First-principles data

At the HSE06+SOC level, holes in SrPt4P6 [C2/c] shows a highest power factor normalised by the relaxation time at 300 K of 17 ×10¹⁰ W/(m K² s), a highest power factor normalised by the relaxation time at 600 K of 36 ×10¹⁰ W/(m K² s) and a highest power factor normalised by the relaxation time at 900 K of 52 ×10¹⁰ W/(m K² s).